## Zr₃ON (R3c)
DFT-PBEsol results
density of states within about 0.4 eV of the Fermi level: 0.449 states/eV per atom
energy of mixing from Zr3O2 and Zr3N2 in the R-3c structure: -11.18 meV/atom

## ordered RuGe₀.₁₂₅Si₀.₈₇₅ (P4/mmm), Si-site Sb (site 5 of 5), with 7.14% antimony
DFT (r2SCAN) results
density of states within about 0.4 eV of the Fermi level: 0.196 states/eV per atom

## TaNi (P4/mmm), neutral interstitial B, simulation box of 32 atoms
hybrid DFT (HSE06) results
density of states within about 0.4 eV of the Fermi level: 0.676 states/eV per atom

## epsilon-tantalum(III) nitride (P6̄2m)
DFT (r2SCAN) results
density of states within about 0.4 eV of the Fermi level: 0.098 states/eV per atom